Simulation summary

r2SCAN+rVV10 run on amorphous SiO2 network averaging 1/6 OH group per Si atom (model stoichiometry Si36O75H6), reaction Si-OH + H2O → Si-OH + H2O of one molecule with one Si-OH bond, at one 1.62 Å bond picked for a low transition state, with the attacked Si bonded to 4 O, and the leaving O to 1 H and 1 Si at an angle of 114° to the bond, before the molecule comes (remark: the glass is a bond-switching model) finished: Bader charge on Si at the site of attack = 3.25 e, Bader charge of the leaving oxygen = -1.46 e
LAK on r2SCAN geometries run on amorphous In-Zn oxide (In:Zn = 2:1), Zn atom (bonded to 4 O; 3.46 Å from the defect) at an O vacancy holding two H (charge 0; as two H on metals; the missing O was bonded to 2 In and 2 Zn; nearest metals In at 2.1 Å, Zn at 2.2 Å, Zn at 2.3 Å, In at 2.3 Å and Zn at 3.3 Å) (remark: such values missed their lab check; a learned potential made the glass) finished: ⁶⁷Zn C_Q = 39.1 MHz
r²SCAN run on SnO2 (P42/mnm) with Ta on 3.12% of the Sn sites (8.6×10²⁰ cm⁻³), periodic array of neutral dopants, at the undoped r2SCAN lattice, no spin-orbit coupling (remark: not checked against measurements) finished: Fermi energy measured from the bottom of the conduction band for rigid filling of the undoped host bands with as many electrons = 1.115 eV, DOS at the Fermi level in the rigid-band approximation (undoped host, same electron density) = 1.5e+21 per eV per cm³
HSE06 run on monoclinic Ga2O3, Zn_Ga defect, charge +1, spin 1, on the Ga site with 4 O at a mean 1.84 Å, about Cs symmetry, nucleus: Ga with 4 O at 1.81 to 1.91 Å, 1.91 Å from the atom with the most spin, mean of 2 alike finished: e²qQ/h for ⁶⁹Ga = 30.8 MHz, ηQ = 0.67, N↑ − N↓ in the atom's Voronoi cell = -0.006 electrons, site-projected net spin of s character (PAW sphere) = -0.004 electrons, l = 1 component of the spin population in the atom's PAW sphere = -0.008 electrons, d contribution to the site's PAW-sphere spin magnetisation = 0.003 electrons
HSE06 run on c-BN, V_B defect, charge -1, spin 1, about Cs symmetry, nucleus: N with 3 B at 1.49 to 1.51 Å, 2.76 Å from the atom with the most spin finished: ¹⁴N principal hyperfine coupling constant (smallest in magnitude) = 10.0 MHz, ¹⁴N HFC principal value Aii (second largest in magnitude) = 10.4 MHz, largest-magnitude principal value of the ¹⁴N hyperfine tensor = 39.3 MHz, core contribution to A_iso(¹⁴N) = -9.56 MHz
r2SCAN+rVV10 run on clean Cu(111) surface, reaction [C2H5O]* + HfCp(NMe2)3 → NMe2* + [C2H5O]Hf(C5H5)(NMe2)2 (HfCp(NMe2)3 = (cyclopentadienyl)tris(dimethylamido)hafnium) at a full inhibitor layer of ethanol (bound by EtOH → C2H5O* + ½ H2; 4.7 per nm²), less one molecule per cell,, 1.48 nm² cell (remark: not checked against measurements) finished: ΔE, separated reactants → adsorbed products = -1.06 eV, reaction energy from the separated reactants to the separated products = -0.17 eV
transition-state theory on optB88-vdW//r2SCAN+rVV10 run on clean Ru(0001) surface, (cyclopentadienyl)tris(dimethylamido)hafnium adsorbed on a full inhibitor layer of aniline (bound by aniline → C6H6N* + ½ H2; 1.9 per nm²), less one molecule per cell,, 1.57 nm² cell (remark: not checked against measurements; with estimated vibrations) finished: activation energy of non-dissociative desorption at 250 °C (Arrhenius) = 1.94 eV, log10[k_des,mol (s⁻¹)] at 150 °C = 0.7, log10[k_des,mol (s⁻¹)] at 250 °C = 5.2, log10[k_des,mol (s⁻¹)] at 350 °C = 8.2
RPBE on r2SCAN+rVV10 geometries run on shorted MIM structure with rhodium-terminated RhAl(001) plates and a (001)-oriented P4mm BaTiO3 insulator, 17 cation planes thick, ending in TiO2, CsCl-type RhAl strained to fit the film, abrupt single-domain model (remark: not checked against measurements; the electrode is strained by up to 5.7%; carriers spilled into the film in r2SCAN+rVV10, so barriers and fields reflect a pinned band edge, not the interface) finished: out-of-plane electric field in the film (negative when opposite to the polarization) = -1.4 MV/cm
r2SCAN+rVV10//rev-vdW-DF2 run on CH3CH2CH2/W(110) (remark: the same calculation in rev-vdW-DF2 missed its lab check) finished: ΔE_form (ref. CH4(g) and H2(g)) = 0.82 eV
HSE06 run on α-BeO, H_i-V_O associate, in its lowest form at each charge (remark: not checked against measurements) finished: change in charged-state formation energy at EF = VBM, q = -1, hydrostatic ΔV/V = -1.5% = 71 meV, change in charged-state formation energy at EF = VBM, q = -1, hydrostatic ΔV/V = +1.5% = -76 meV, E_form(ε_biax = -2%) − E_form(ε_biax = 0), (001) plane, q = -1, EF = EV = 67 meV, E_form(ε_biax = +2%) − E_form(ε_biax = 0), (001) plane, q = -1, EF = EV = -248 meV, formation enthalpy change of the defect in charge state -1 with uniaxial loading along [100] to -1% strain, preferred orientation, Fermi energy at the valence-band edge = 12 meV, formation enthalpy change of the defect in charge state -1 with uniaxial loading along [100] to +1% strain, preferred orientation, Fermi energy at the valence-band edge = -63 meV
rev-vdW-DF2 run on POF3/Rh(211) (remark: this method missed its lab check on binding energies; some starts fell apart, so it may be short-lived) finished: G_ads (harmonic), 10 Pa, 200 °C = 0.39 eV, G_ads (harmonic), 10 Pa, 300 °C = 0.64 eV, G_ads (harmonic), 10 Pa, 400 °C = 0.89 eV
PBEsol on r2SCAN+rVV10 geometries run on unsupported (001) nanosheet comprising 6 cationic layers of orthorhombic Pca21-HfO2, polar axis c, 1×2 cell, with 2 × (OH⁻ added on the positive face and H⁺ added on the negative face), doped with 1 Y for Hf and 1 interstitial H per 52 Å² cell, dopants in the middle layers (remark: not checked against measurements; includes a lasting rearrangement of the host) finished: solution energy (taking up bixbyite Y2O3 and H2O and giving off monoclinic HfO2) = -0.036 eV per Y
r2SCAN on r2SCAN+rVV10 geometries run on amorphous SiO2 with a surface OH density of 4.1 nm⁻², surface O atom (bonded to Si, and to Hf of the adsorbate; 0.5 Å below the adsorbate-free surface's top heavy atom; one of 3 alike) beside the adsorbed product of the step O-H* + (O)2HfCl2* → (O)3HfCl* + HCl (earlier: HfCl4 binds at O-H and loses Cl as HCl, then the grafted group loses Cl as HCl to another O-H), coverage 0.69 per nm² (remark: one small patch, and a learned potential made the glass; the surface is metastable, as it has a lower form; the product may have lower forms) finished: Bader atomic charge q(O) in the electronic ground state = -1.45 e, QTAIM charge of O in the presence of the core hole, including the hole's charge = -0.82 e, initial-state ΔBE(O 1s) range across like atoms (max − min) = 0.11 eV
PBE0-D3(BJ) run on gas-phase reaction ZnMe(iPr) → ZnHMe + propene (remark: not checked against measurements) finished: single-step enthalpy barrier at 298 K = 187.0 kJ mol⁻¹, single-step entropy of activation, ΔS‡, at 298 K and 1 bar = 1 J/(mol K)
r2SCAN+rVV10 run on lone Cu ad-atom directly on InAs(110), with no layer in between (remark: the adatom is metastable, as it's lower once it enters or rearranges the surface) finished: d(ad–As), shortest, most stable site = 2.38 angstrom, height h at the preferred adsorption site, above the top atom of the clean surface = -0.28 angstrom, q_Bader at the most stable adsorption site = 0.10 e, abs(μ_spin) on the adatom (Hirshfeld, lowest site) = 0.20 μ_B
ωB97M-V//r2SCAN+rVV10 run on chlorinated m-HfO2(-111) with 9.2 Cl/nm², reaction Hf* + DME(g) → Hf(DME)* (DME = 1,2-dimethoxyethane) at a top Hf atom (originally bonded to 4 O and 3 Cl), 1.31 nm² cell (remark: not checked against measurements; includes the strain of a crowded layer; may include a rearrangement of the surface) finished: reaction energy of ligand uptake = -1.38 eV